Computed values

Formula & Functional & Remark & Bond dissociation enthalpy (BDE) at 298 K [kJ mol⁻¹] \\
\hline
gas-phase reaction SiCl3(NCO) → SiCl3 + NCO & ωB97M(2)//PBE0-D3(BJ) & not checked against measurements & 500.9 \\
the gas-phase reaction Ta(SiH3)F4 → Ta(SiH3)F3 + F & r²SCAN-D4//PBE0-D3(BJ) & - & 585.3 \\